- interstitial Pt inside the layer in free-standing monolayer 2H-WSe2: r2SCAN+rVV10 (remark: the same atoms are lower as another defect; not checked against measurements) formation energy for charge state q = 0, with μ_Pt from face-centered cubic Pt 4.41 eV
- SiI4 on unpassivated C54-TiSi2(001), molecularly adsorbed at 0.64 per nm²: rev-vdW-DF2 (remark: not checked against measurements; may include a relaxation of the slab itself; partly dissociated, with a bond stretched by over 18%; the thin slab distorts; the surface is metastable, as it has a lower form; at best metastable, as a reacted form is lower in r2SCAN+rVV10; a bond of the surface opens) adsorbate binding energy E_b (more negative = stronger binding) -3.57 eV
- Ge(100)-(2×1), with one Cl on each dimer atom, etch step Cl2(g) → Cl (on its neighbour Ge) + Cl (on the site's own Ge), with the surface's Ge-Ge (the named bond) parted (the first reaction of Cl2 near the Ge-Ge back bond of (*Ge)2GeCl2; once the site has reacted with 1 Cl2), 1.28 nm² cell: transition-state theory on HSE06-D3(BJ)//r2SCAN+rVV10 with a ωB97M-V cluster correction (remark: r2SCAN+rVV10 missed its lab check on barriers; another bond may react more easily; includes the strain of a crowded layer) log10 of the pseudo-first-order rate constant in s⁻¹ per free site, from the gas at 1 Torr and 25 °C -9.0, log10 of the pseudo-first-order rate constant in s⁻¹ per free site, from the gas at 1 Torr and 250 °C -4.0, log10 of the pseudo-first-order rate constant in s⁻¹ per free site, from the gas at 1 Torr and 600 °C -1.2, log10(k/s⁻¹) from the adsorbed state at 25 °C -3.0, log10(k/s⁻¹) from the adsorbed state at 250 °C 3.3
- P21/c ZrO2 co-doped with 12.5% Al and 6.25% Si on the cation sublattice, charge-compensated by vacancies on 3.12% of O sites, zero pressure, one Zr26Al4Si2O62 SQS: HSE06 on r2SCAN+rVV10 geometries (remark: not checked against measurements; the polar phase is strongly distorted) E − E_Pca2_1 -108.9 meV per formula unit
- AuIn2 (Fm-3m), r2SCAN structure: HSE06 hybrid DFT areal ballistic conductance for transport normal to the (001) plane 0.678 ×10¹⁵ S/m², areal ballistic conductance for transport normal to the (110) plane 0.675 ×10¹⁵ S/m², areal ballistic conductance for transport normal to the (111) plane 0.700 ×10¹⁵ S/m²
- gas-phase dissociative electron attachment e⁻ + Sb(OMe)2 → Sb(OMe) + OCH3⁻: PBE0-D3(BJ)//ωB97X-D3(BJ) (remark: not checked against measurements) 0 K thermochemical threshold energy 1.32 eV
- Al–ligand bond cleavage on Al-terminated Al3Ti(110) (Al(CH3CH(CH2)CH3)F* → AlF* + CH3CH(CH2)CH3*): optB88-vdW//rev-vdW-DF2 (remark: this method puts whole depositions too far uphill) ΔE_rxn (species adsorbed separately) 0.63 eV
- the reaction Ru(EtCp)2* → Ru(EtCp)* + (EtCp)* on Ru(0001) precovered with 1.3 (EtCp) per nm², 1.59 nm² cell: RPBE//rev-vdW-DF2 (remark: DFT didn't follow the whole path) transition-state energy referenced to the vapor-phase reactant 2.64 eV
- wurtzite aluminum nitride, complex of an interstitial hydrogen atom and substitutional carbon on the nitrogen site, charge +1, spin 1/2, about Cs symmetry, nucleus: Al with 3 N at 1.84 to 1.85 Å and 1 C at 2.22 Å, 2.22 Å from the atom with the most spin: HSE06 hybrid DFT ²⁷Al C_Q 21.5 MHz, η_EFG 0.07, spin density integrated over the atom's Voronoi cell 0.053 electrons, s-projected spin magnetization within the atom's PAW sphere -0.003 electrons, N_p↑ − N_p↓ in the atom's PAW sphere 0.020 electrons, N_d↑ − N_d↓ in the atom's PAW sphere 0.015 electrons
- HfO2 glass, reaction Hf-O + H2 → Hf-H + H-O of one molecule with one Hf-O bond, one site picked for a low TS (d(Hf–O) = 2.35 Å, CN(attacked Hf) = 6 O, CN(leaving O) = 3 Hf, ∠Hf–O–Hf = 101° and 139° to the bond), product: r2SCAN+rVV10 (remark: a learned potential made the glass; other bonds change too) distance of the departing oxygen atom from the attacked hafnium atom 3.02 Å, d(Hf–H) between the attacked atom and the attacking atom from the molecule 2.04 Å, H(attacking)–H(transferred) distance 2.06 Å, distance between the leaving-group oxygen and the transferring hydrogen 0.98 Å
- rutile TiO2 with 2 Sc for Ti and 1 O vacancy in 8 formula units, lowest arrangement found, (110) film clamped to the lattice of MoO2, space group Cm, the ideal rutile cell's axes a ≤ b, single domain at 0 K and fixed strain: r2SCAN+rVV10 with PBEsol's Born charges and ε∞ (remark: this method missed its lab check; for one orientation of the dopants; undoped rutile TiO2 comes out much too soft) minimum eigenvalue of the total (electronic + ionic) dielectric tensor 10.4, median eigenvalue of the static permittivity tensor ε_s 24.1, highest principal value of the static permittivity tensor 50.4
- isolated system of one neutral copper atom and one neutral silver atom, lowest-energy electronic solution found, vs. two non-interacting atoms: scalar-relativistic PBE0 (remark: not checked against measurements) energy relative to the separated atoms at R = 0.7 Å 608.5 eV, energy relative to the separated atoms at R = 0.8 Å 365.1 eV, energy relative to the separated atoms at R = 0.9 Å 228.3 eV, energy relative to the separated atoms at R = 1 Å 145.0 eV, energy relative to the separated atoms at R = 1.1 Å 92.57 eV, energy relative to the separated atoms at R = 1.2 Å 58.93 eV
- gaseous HfI(NMe2)2, name: bis(dimethylamido)iodohafnium: r2SCAN-D4//ωB97X-D3(BJ) (remark: not checked against measurements) first vertical ionization energy 6.14 eV, adiabatic ionization potential 5.94 eV, AEA 0.37 eV
- HfO2 (polar orthorhombic, No. 29) doped with Sc and Ta on 6.25% and 6.25% of the cation sites respectively, zero pressure, one Hf28Sc2Ta2O64 SQS: r2SCAN+rVV10 (remark: not checked against measurements) unit-cell edge length a 5.223 Å, lattice parameter b 5.006 Å, lattice parameter c 5.035 Å
- amorphous 3:1:2 indium-gallium-zinc oxide, O atom (of a hydroxyl; neighbours In at 2.14 Å (which has 6 O), In at 2.19 Å (6 O); H at 0.979 Å; 0.98 Å from the defect) at interstitial H (charge -1; as a hydroxyl; nearest metals Zn at 2.2 Å, In at 2.4 Å, In at 2.6 Å, In at 2.7 Å and Ga at 3.0 Å): LAK on r2SCAN geometries (remark: such values missed their lab check; a learned potential made the glass; metals trap two of the electrons, and in HSE06 such forms are almost never as stable as charge +1; the sign means little, as η is near 1) ¹⁷O quadrupole coupling C_Q (eQV_zz/h) -5.97 MHz, quadrupolar asymmetry 0.78
- the reaction SiH2Br* → SiH2* + Br* on Si-terminated hexagonal MoSi2(10-11): RPBE//rev-vdW-DF2 (remark: not checked against measurements; the surface itself rearranges) ΔE_rxn (species adsorbed separately) -0.57 eV
- ferroelectric lithium niobate (R3c, no. 161), substitutional tin on the niobium site: DD-RSH-CAM (remark: a charge may not be stable; this method missed its lab check) upper limit of the stable charge-state range 3 e, minimum stable charge state -2 e
- 4H-silicon carbide, substitutional germanium on the carbon site, 4H phase, 1×10^20 cm^-3 neutral defects on hexagonal C sites, average over crystal directions: HSE06 (partly with r2SCAN force constants) + T-matrix and Boltzmann transport (remark: the same calculation in r2SCAN missed its lab check) lattice thermal conductivity reduction at 300 K 60 %, increase in inverse thermal conductivity at 300 K 3.1 m K/kW
- C grain-boundary diffusion in fcc Ag along the Σ5 (310)[001] symmetric tilt boundary: RPBE (remark: the same calculation in r2SCAN missed its lab check) segregation energy, E_seg, with respect to the most stable bulk site in Ag (negative for attraction) -0.39 eV
- beta-silicon nitride, interstitial hydrogen atom, q = +1, point group C3: r2SCAN meta-GGA d(H–N) at the defect 1.078 Å, H...N separation between the hydrogen of the defect and the closest acceptor it points towards 1.628 Å, total magnetic moment (spin contribution) 0 μB
- gas-phase reaction SnCl3(NH2) → SnCl2(NH2) + Cl: CCSD(T)//PBE0-D3(BJ) reaction enthalpy for bond cleavage at 298 K 350.1 kJ mol⁻¹
- IGZO (P2/m, no. 10), complex of a zinc-on-gallium antisite and substitutional magnesium on the zinc site, Ga and Zn ordered in rows, charge 0, spin 1/2, about C1 symmetry, nucleus: Mg with 5 O at 1.96 to 2.10 Å, part of the defect, 2.04 Å from the atom with the most spin: HSE06 hybrid DFT (remark: the isotropic part lacks core polarization) smallest-magnitude principal value of the ²⁵Mg hyperfine tensor 2.28 MHz, principal value of A(²⁵Mg) with the second-largest magnitude 3.03 MHz, ²⁵Mg principal hyperfine coupling constant of largest magnitude 3.05 MHz
- a-InGaO (In:Ga = 3:1), hydroxyl's O at interstitial H (charge +1): LAK with a full core hole on r2SCAN geometries (remark: such values missed their lab check; a learned potential made the glass; some sites aren't minima in HSE06; some sites include a lasting rearrangement of the glass) O K-edge onset shift relative to the same atom without the defect, averaged over 16 sites 2.08 eV, O K-edge absorption onset shift relative to the same atom without the defect, minimum over 16 sites 1.33 eV, shift in the O K-edge onset energy relative to the same atom in the defect-free structure, highest value among 16 sites 2.52 eV, 1σ width of the distribution of O K-edge absorption onset shifts over 16 sites 0.27 eV, O K-edge onset shift relative to the same atom without the defect, averaged over the 4 sites bonded to 2 In and 1 Ga 2.07 eV, shift of the onset of the O K-edge absorption (relative to the same atom without the defect, mean over the 9 sites where it's bonded to 3 In) 2.08 eV
- the transition state of the gas-phase reaction CH3CH2OH + cyclo[OSiH2OSiH2OSiH2] → CH3CH2OSiH2OSiH2OSiH2OH, singlet path; second reactant: a molecular model of a siloxane ring of three Si; surface modeled: silica: ωB97X-D3(BJ) incipient Si–O bond distance 1.80 Å, MBO(Si···O) for the bond being formed 0.76
- aqueous cleavage of the Si-H bond of Si(OSiH3)3-H (a cluster model of silicon's native oxide) by HO2⁻ (keeping its O-O bond), with 3 extra explicit water molecules and 1 M etchant, via an associative route: r2SCAN-D4/SMD//B3LYP-D4 (remark: this method missed its lab check) relative Gibbs energy of the pre-reactive complex (25 °C, separated reactants as zero) 25.1 kJ mol⁻¹, activation free energy from the separated reactants to the first transition state (Si–O bond formation) at 25 °C 36.1 kJ mol⁻¹, Gibbs free energy of the intermediate (adduct) relative to the separated reactants at 25 °C -1.9 kJ mol⁻¹, Gibbs free energy of TS2 (Si–H bond cleavage with H transfer) relative to the separated reactants at 25 °C 32.0 kJ mol⁻¹, ΔG_PC relative to isolated reactants (T = 25 °C) -76.5 kJ mol⁻¹
- isolated system of one neutral calcium atom and one neutral platinum atom, state: lowest found, ratio: interaction energy / unscreened nuclear repulsion energy: scalar-relativistic r2SCAN (remark: not checked against measurements) Coulomb screening function at an internuclear distance of 0.7 Å 0.0210, Coulomb screening function at an internuclear distance of 0.8 Å 0.0140, Coulomb screening function at an internuclear distance of 0.9 Å 0.00941
- one Cu atom on substrate-free monolayer 1H-WS2 with an isolated O_S point defect in the top S sublayer, as adsorbed, incident from above: r2SCAN+rVV10 Bader charge on the Cu atom 0.39 e, Hirshfeld spin moment of Cu 0.41 μB, total spin moment M_tot 1 μB, minimum Cu–O separation 2.15 Å, minimum Cu–S separation 2.28 Å, minimum Cu–W separation 2.76 Å
- anatase (titanium dioxide), substitutional aluminum on the titanium site, charge +1, spin 1, about Cs symmetry, nucleus: Ti with 6 O at 1.85 to 2.28 Å, 2.06 Å from the atom with the most spin: HSE06 hybrid DFT (remark: a lower, rearranged state exists) ⁴⁷Ti hyperfine matrix eigenvalue with the smallest absolute value 2.77 MHz, ⁴⁷Ti principal hyperfine coupling constant (intermediate in magnitude) 3.02 MHz, principal titanium-47 hyperfine parameter of greatest magnitude 3.05 MHz, core-polarization contribution to the ⁴⁷Ti isotropic hyperfine coupling -0.97 MHz
- isolated system of one neutral chlorine atom and one neutral argon atom, different orbitals for different spins, lowest state found: scalar-relativistic r2SCAN ⟨S^2⟩ at 1.6 Å separation 0.75, ⟨S^2⟩ at 1.8 Å separation 0.75, ⟨S^2⟩ at 2 Å separation 0.75, ⟨S^2⟩ at 2.2 Å separation 0.75, ⟨S^2⟩ at 2.4 Å separation 0.76, ⟨S^2⟩ at 2.6 Å separation 0.76
- θ-Al2O3 (C2/m), vacancy of Al next to a vacancy of O, charge 0, spin 1/2, on the Al site with 4 O at a mean 1.77 Å and the O site with 3 Al at a mean 1.83 Å, about Cs symmetry, nucleus: O with 2 Al at 1.89 Å, with the most spin: HSE06 hybrid DFT a_iso(¹⁷O) -49.4 MHz, anisotropic ¹⁷O hyperfine coupling constant b (A∥ = a + 2b) -133 MHz, eQV_zz/h at the ¹⁷O nucleus -15.4 MHz, η_EFG 0.23, spin density integrated over the atom's Voronoi cell 0.899 electrons, s-projected spin magnetization within the atom's PAW sphere 0.013 electrons
- gas-phase EI fragmentation pathway SeBr3 + e⁻ → SeBr2 + Br⁺ + 2e⁻: CCSD(T)//ωB97X-D3(BJ) (remark: not checked against measurements) 0 K thermochemical threshold energy 12.25 eV
- c-silicon, gallium hopping between interstitial positions, path: the lowest for long-range travel, charge +1: HSE06 hybrid DFT (remark: the same calculation in r2SCAN missed its lab check) ΔV_m (> 0 if the migration barrier rises under compression) 2.4 Å³, strain derivative of the migration barrier for biaxial strain in the (001) plane (tensile positive) -19 meV/%, (∂E_m/∂ε)_min over orientations, uniaxial stress along [110], tension positive -65 meV/%, maximum strain derivative of the migration barrier over orientations, uniaxial stress along [110] (tensile strain positive) 48 meV/%